DFT results

gas-phase ion-pair formation e⁻ + GaF3(SMe2) → GaF3⁻ + Me2S⁺ + e⁻
functional: r2SCAN-D4//ωB97X-D3(BJ)
remark: not checked against measurements
thermochemical onset at 0 K: 7.86 eV

gas-phase dissociation CH2CHO⁺ (rearranged) → HCO + CH2⁺, parent molecule: vinoxy radical
functional: ωB97M-V//ωB97X-D3(BJ)
remark: not checked against measurements
dissociation energy at 0 K: 5.51 eV

cubic Mo (space group Im-3m), molybdenum divacancy
functional: DFT-r2SCAN
remark: this method missed its lab check on diffusion in compounds, but not in pure metals
migration barrier: 1.29 eV
activation energy of diffusion, formation plus migration: 7.36 eV

gas-phase reaction CH3CH(CH3)CH3 → CH3CHCH3 + CH3
functional: rev-vdW-DF2//PBE0-D3(BJ)
enthalpy of reaction at 298 K: 356.8 kJ mol⁻¹